{"formula": "sodium gallium oxide (NaGaO2)", "sg": "I-42d", "case": "(110) facet, 5.5 Å slab", "xc": "DFT (r2SCAN)", "electron affinity [eV]": 2.88}
{"formula": "tin telluride (SnTe)", "sg": "Pnma", "case": "two-dimensional crystal, N = 3 layers", "xc": "rVV10", "electron affinity [eV]": 3.82, "experiment": "SnTe (cubic, Fm-3m): electron affinity = 4.5 eV (298 K)"}